Computed values

With r2SCAN + SOC, we obtain for orthorhombic CsNa₂I₃ in Immm a r2SCAN+SOC band gap of 4.00 eV.
Calculations on monoclinic La₆C₂NCl₃ in C2/m with r2SCAN yield a La 5d partial density of states at the Fermi level per eV per La atom of 0.68, a La 4f partial density of states at the Fermi level per eV per La atom of 0.083, a C 2p partial density of states at the Fermi level per eV per C atom of 0.055, a N 2p partial density of states at the Fermi level per eV per N atom of 0.020 and a Cl 3p partial density of states at the Fermi level per eV per Cl atom of 0.026.
Calculations on Y3BC3 in Cmcm with r2SCAN yield a Re ε_r at 633 nm wavelength of 5.6 and an Im(ε) at 633 nm of 8.3.
Calculations on monoclinic Sc₄Mn₂Zn₃C₃ in C2/c with r2SCAN yield an EFG V_zz (Mn) of 2.01 ×10²¹ V/m², an asymmetry parameter of the electric field gradient at Mn of 0.82, an unsigned quadrupole coupling constant (QCC) of Mn of 16.0 MHz and a highest nuclear quadrupole resonance frequency of manganese of 4.37 MHz.
Calculations on tetragonal YNi₉In₂ in P4/mbm with r2SCAN yield a ⟨q_Bader⟩(Y) of 1.74 e, a ⟨q_Bader⟩(Ni) of -0.28 e and a ⟨q_Bader⟩(In) of 0.39 e.
Calculations on tetragonal CrPd₆Te₂ in I4mm with r2SCAN yield a volume of 18 Å^3/atom.
With r2SCAN, we obtain for orthorhombic NaAuUS₃ in Cmcm a ΔE to next VB (same spin) of 0.00 eV.
Calculations on tetragonal Fe₄Pt₅Al in P4/mmm with r2SCAN yield a volume of 14 Å^3/atom.
Calculations on cubic FrTaN₂ in Fd3̄m with r2SCAN yield a calculated band gap of 2.5 eV.
With r2SCAN, we obtain for tetragonal Ti₃Pd₃Au₂ in P4/mmm a Ti 3d partial density of states at the Fermi level per eV per Ti atom of 1.26, a Pd 4d partial density of states at the Fermi level per eV per Pd atom of 0.20 and an Au 5d partial density of states at the Fermi level per eV per Au atom of 0.085.
Calculations on tetragonal Ca₂MgPd₂Ga₅ in P4/mbm with r2SCAN yield an average Bader volume of Ca of 13.2 Å³, an average Bader volume of Mg of 7.4 Å³, an average Bader volume of Pd of 21.0 Å³ and an average Bader volume of Ga of 22.6 Å³.
Calculations on cubic Ba₂GaIrO₆ in Fm3̄m with r2SCAN yield an Ir–O nearest-neighbor distance of 1.99 Å, a Ga–O nearest-neighbor distance of 2.01 Å and a Ba–O nearest-neighbor distance of 2.83 Å.